Within HSE06 (partly with r2SCAN force constants) + T-matrix, the point defect Ce(C) in diamond (carbon) (charge +2) (remark: not checked against measurements; from a small supercell, whose images affect the defect strongly) is found to have a resonant phonon-scattering frequency of 5.3 THz.

the reaction N2* → 2 N* on Al/Sc-terminated Al3Sc(111) was studied in r2SCAN+rVV10//rev-vdW-DF2 (remark: not checked against measurements), where its reaction energy (each species adsorbed separately) equals -1.54 eV.

Within r2SCAN+rVV10, one Cr atom on substrate-free monolayer 1H-MoTe2 with an isolated O_Te point defect in the top Te sublayer (at the transition state for passing through) is found to have a height above the sheet's mid-plane of -2.08 Å, a Bader charge of Cr of 0.68 e, a Hirshfeld moment of Cr of 3.51 μB, a net spin moment of 4 μB, a shortest Cr-Mo distance of 2.45 Å and a shortest Cr-Te distance of 2.46 Å.

The solute Au on the (111) surface of Ni in Fm-3m (unreconstructed, with the A step (close-packed, with a square microfacet), on the vicinal (557) surface with terraces 12.0 Å wide, one Au per 7.3 Å of step, with Au in place of a top-layer Ni atom at the step's foot) was studied in r2SCAN+rVV10 on rescaled PBEsol geometries, where its magnetic moment of Au equals 0.0 μB.

the silyl-transfer reaction TaF5 + Si2H6 → Ta(SiH3)F4 + SiH3F in the gas phase was studied in PBE0-D3(BJ)//ωB97X-D3(BJ) (remark: not checked against measurements), where its reaction enthalpy at 298 K equals 52.9 kJ/mol.

Pt diffusing interstitially in AlN (aluminium nitride) (path: the lowest for long-range travel within one plane, charge 0) was studied in DFT (r2SCAN) (remark: not checked against measurements), where its migration barrier equals 1.33 eV, its migration volume (positive if pressure raises the barrier) equals 2.9 Å³, its slope of the migration barrier with tensile biaxial strain in the (001) plane equals 13 meV/%, its slope of the migration barrier with tensile strain under uniaxial stress along [100] (minimum over orientations) equals -1 meV/% and its slope of the migration barrier with tensile strain under uniaxial stress along [100] (maximum over orientations) equals 7 meV/%.

Within BEEF-vdW on rev-vdW-DF2 geometries, an ordered monolayer of the alkene C12H7F17 (Ge-H* + R-CH=CH2 → Ge-CH2CH2R*, R = 1H,1H,2H,2H-perfluorodecyl) on H-terminated Ge(100)-(2×1) (one H per dimer atom) (3.13 molecules per nm², 2 per cell) (remark: this kind of calculation missed its lab check; such changes were mostly too negative) is found to have a change in work function on coating (the step in the vacuum level, with no band bending) of 0.49 eV.

polar orthorhombic (Pca21) ZrO2 with Sc on 6.25% of the cation sites and Nb on 6.25% of the cation sites (stress-free, one quasi-random Zr28Sc2Nb2O64 cell) was studied in DFT-PBEsol, where its mean static permittivity (at fixed strain) equals 27.1, its static permittivity along the long axis a (at fixed strain) equals 23.3, its static permittivity along b (at fixed strain) equals 29.8 and its static permittivity along the polar axis c (at fixed strain) equals 28.3.

Within DFT (r2SCAN), a Ga atom (with a share of the trapped electrons; neighbours O at 1.86, 1.92 and 1.96 Å; nearest metal Zn at 2.57 Å; 1.54 Å from the defect) at an O vacancy (charge 0; the missing O was bonded to 1 Ga and 2 Zn; nearest metals Ga at 1.5 Å, Zn at 1.6 Å, Zn at 2.0 Å, Zn at 3.5 Å and Zn at 3.6 Å) in amorphous In-Ga-Zn-O (In:Ga:Zn = 1:1:2) (remark: such values missed their lab check; a learned potential made the glass) is found to have a quadrupole coupling C_Q of ⁷¹Ga of -20.7 MHz and a field-gradient asymmetry η of 0.49.

An O atom (bonded to 3 In and 1 Zn; 3.65 Å from the defect) at interstitial H (charge -1; as H on metal; nearest metals Zn at 1.7 Å, In at 1.8 Å, In at 2.4 Å, In at 3.1 Å and Zn at 3.6 Å) in amorphous In-Ga-Zn-O (In:Ga:Zn = 2:1:2) was studied in DFT (r2SCAN) (remark: such values missed their lab check; a learned potential made the glass; usually not the lowest form at this charge), where its quadrupole coupling C_Q of ¹⁷O equals 1.23 MHz and its field-gradient asymmetry η equals 0.77.

Interstitial Zn in hexagonal La2O3 in P-3m1 was studied in hybrid DFT (HSE06) (remark: a lower state may be missing; r2SCAN misplaces the host's 4f levels; the host's gap may be too narrow; this method missed its lab check), where its transition level above valence band (+2/0) equals 3.66 eV, its transition level below conduction band (+2/0) equals 1.61 eV, its transition level above valence band (0/-3) equals 4.63 eV and its transition level below conduction band (0/-3) equals 0.64 eV.

the gas-phase dissociative ionization e⁻ + RhS2 → RhS + S⁺ + 2 e⁻ was studied in B2GP-PLYP-D3(BJ)//ωB97X-D3(BJ) (remark: not checked against measurements; a ground state's spin is unsure; a species has a lower, rearranged form), where its thermochemical threshold energy at 0 K equals 13.66 eV.